First-principles data

With r2SCAN, we obtain for monoclinic Ba3Si2As4 (C2/c, #15) a net spin moment of 0.0 μ_B/atom.
Calculations on monoclinic zirconium tritelluride (P21/m, #11) with rev-vdW-DF2 yield a net spin moment of 0.0 μ_B/atom.
With rev-vdW-DF2, we obtain for cubic zinc thioaluminate (Fd-3m, #227) a net spin moment of 0.0 μ_B/atom.
With r2SCAN, we obtain for rhombohedral Ba6In2O (R-3, #148) (remark: the magnetic order is undecided) a net spin moment of 0.1 μ_B/atom.
With r2SCAN, we obtain for Sc2SeS2 (Immm) a net spin moment of 0.0 μ_B/atom.
With r2SCAN, we obtain for orthorhombic ScAu2 (Imma, #74) a net spin moment of 0.0 μ_B/atom.
With r2SCAN, we obtain for La2Ni4CuSb3 (P-4m2) a net spin moment of 0.0 μ_B/atom.
Calculations on Te2O5 (P21) with r2SCAN+rVV10 yield a net spin moment of 0.0 μ_B/atom.
With r2SCAN+D4, we obtain for orthorhombic phosphorus sesquisulfide (Pnma, #62) a net spin moment of 0.0 μ_B/atom.
With HSEsol, we obtain for CsEr2Cu3Se5 (Cmcm) (remark: 4f moments left out) a net spin moment of 0.0 μ_B/atom.
Calculations on orthorhombic AgMg2InTe4 (Pmn21, #31) with r2SCAN+rVV10 yield a net spin moment of 0.0 μ_B/atom.
With r2SCAN, we obtain for monoclinic Nb9O21(AsO4) (C2, #5) a net spin moment of 0.0 μ_B/atom.
Calculations on monoclinic Hf6N5 (C2/m, #12) with r2SCAN yield a net spin moment of 0.0 μ_B/atom.
Calculations on HgCd3S4 (P-43m) with HSE06 yield a net spin moment of 0.0 μ_B/atom.
Calculations on ScCr(BO3)2 (R-3) with r2SCAN (remark: the magnetic order is undecided) yield a net spin moment of 0.3 μ_B/atom.
Calculations on hexagonal RbYTe2 (P63/mmc, #194) with r2SCAN+rVV10 yield a net spin moment of 0.0 μ_B/atom.